Computed values

Compound	Space group	Method	Remark	E_f [eV/atom]	measured
Zr3Ge3N8	R3, no. 146	rev-vdW-DF2	doubtful: it includes the strain energy of another functional's geometry	-0.70	-
TaSiC2	P63mc	vdW-DF-cx	doubtful: it includes the strain energy of another functional's geometry	0.09	-
SrSnHfZrO6	R3m, no. 160	MACE-MPA-0 (machine-learned potential)	-	-3.03	-
HfZrTi2O8	I-4m2	SevenNet-l3i5 (machine-learned potential)	-	-3.16	-
In2AlP3	P-3m1, no. 164	PET-OMat-S (machine-learned potential)	-	-0.09	-
In3P2As	Pmm2	r²SCAN	-	-0.37	-
HfSi3C2Ge2	Cm, no. 8	LDA	-	0.00	-
HfMoN2	P-3m1	r²SCAN	-	-1.01	-
NbSiC2	P3m1, no. 156	r²SCAN	doubtful: it includes the strain energy of another functional's geometry	-0.08	-
KZnAs	P63/mmc, no. 194	PBEsol	-	-0.44	-
Cs2HgGeCl6	Amm2, no. 38	r²SCAN	-	-1.48	-
Y2HfTiO7	Cm, no. 8	SevenNet-l3i5+D3(BJ) (machine-learned potential)	-	-3.44	-
CdHg3S2Se2	P3m1, no. 156	SCAN	doubtful: it includes the strain energy of another functional's geometry	-0.34	-
Nb2CN	Imm2, no. 44	vdW-DF-cx	doubtful: it includes the strain energy of another functional's geometry	-0.86	-
Rb2SnGeBr6	P4/mmm, no. 123	PET-OMAD-S+D3(BJ) (machine-learned potential)	-	-1.34	-
SrHfFe2Ga10	Pmmm, no. 47	MACE-MPA-0 (machine-learned potential)	-	-0.26	-
Y6InAlN8	C2/m, no. 12	PBE	doubtful: it includes the strain energy of another functional's geometry	-1.32	-
rock-salt titanium nitride	-	LDA	-	-2.18	formation enthalpy = -80.5 kcal/mol (face-centred cubic)
Li3CaMnP3	R-3, no. 148	r²SCAN	doubtful: it includes the strain energy of another functional's geometry	-0.74	-
Mn2Cu9Bi3	Amm2, no. 38	PBE	-	0.19	-
InS	Pm-3m	PBEsol	-	-0.22	InS (Pnnm): formation enthalpy = -0.694 eV/atom (298 K)
HfSn3O6	P4/mmm, no. 123	r²SCAN	doubtful: it includes the strain energy of another functional's geometry	-2.02	-
CuHg3	Pm-3m, no. 221	PBEsol	-	0.19	-
Na2TaNbO6	R3	r²SCAN	doubtful: it includes the strain energy of another functional's geometry	-2.79	-
LiMgAs	P4/nmm, no. 129	PBE+D3(BJ)	-	-0.73	-
Pb2SbI	P3m1, no. 156	PBEsol	-	-0.28	-
GeSnSTe	P4/mmm, no. 123	r²SCAN	-	-0.04	-
CaZrFe4	F-43m, no. 216	r²SCAN	doubtful: it includes the strain energy of another functional's geometry	0.19	-
TaVN2	Pmm2, no. 25	r²SCAN	-	-1.31	-
IrNiSi4	R-3m	PET-OMat-S (machine-learned potential)	-	-0.41	-
Li4Fe3CoSe8	R-3m, no. 166	PBEsol	-	-0.56	-
PtCuAl	Imm2, no. 44	PBE	-	-0.60	-